When CoPtGe2 (space group Pmn21) is calculated with r2SCAN, the heat of formation is -0.3 eV per atom.